DFT results

* amorphous In-Ga oxide (In:Ga = 1:1), H atom (neighbours In at 2.44 Å (which has 5 O); nearest O at 2.69 and 2.73 Å; H at 0.760 Å) at an O vacancy holding two H (charge +1; as H2; the missing O was bonded to 1 In and 2 Ga; nearest metals Ga at 1.8 Å, In at 2.1 Å, Ga at 3.0 Å, Ga at 3.0 Å and Ga at 3.2 Å): r²SCAN (remark: a learned potential made the glass; it may ionize in a larger cell; this form is never the stable one in HSE06) s-orbital spin population in the atom's PAW sphere -0.001 electrons
* amorphous InGaZnO4, Zn atom (neighbours O at 1.89, 1.99, 2.01 and 2.02 Å; nearest metal Zn at 2.86 Å; 6.54 Å from the defect) at an O vacancy holding one H (charge 0; as H on metal; the missing O was bonded to 2 In and 1 Ga; nearest metals Ga at 2.1 Å, Ga at 2.3 Å, In at 2.5 Å, In at 2.7 Å and In at 3.4 Å): LAK on r2SCAN geometries (remark: a learned potential made the glass; it may ionize in a larger cell; this form is never the stable one in HSE06) s-orbital spin population in the atom's PAW sphere 0.007 electrons, n_p↑ − n_p↓ within the atomic PAW sphere 0.004 electrons, d-orbital spin population in the atom's PAW sphere 0.000 electrons
* amorphous oxide of In and Zn in the atomic ratio 2:1, H atom (neighbours In at 1.81 Å (which has 4 O), In at 2.02 Å (3 O); nearest O at 2.45 and 2.69 Å) at an O vacancy holding one H (charge 0; as H on metal; the missing O was bonded to 3 In; nearest metals In at 1.7 Å, Zn at 2.4 Å, In at 2.5 Å, Zn at 2.5 Å and Zn at 3.2 Å): r²SCAN (remark: a learned potential made the glass; the structure isn't a minimum in HSE06; it may ionize in a larger cell; this form is never the stable one in HSE06) s-orbital spin population in the atom's PAW sphere 0.048 electrons
* amorphous oxide of Ga and Zn in the atomic ratio 2:1, Ga atom (neighbours O at 1.84, 1.85, 1.88 and 1.90 Å; nearest metal Ga at 3.19 Å; 4.5 Å from the defect) at an O vacancy (charge +1; the missing O was bonded to 2 Ga and 1 Zn; nearest metals Ga at 1.5 Å, Zn at 2.3 Å, Ga at 2.4 Å, Ga at 3.0 Å and Ga at 3.1 Å): r²SCAN (remark: a learned potential made the glass; this form is never the stable one in HSE06) s-orbital spin population in the atom's PAW sphere 0.003 electrons, n_p↑ − n_p↓ within the atomic PAW sphere 0.003 electrons, d-orbital spin population in the atom's PAW sphere 0.001 electrons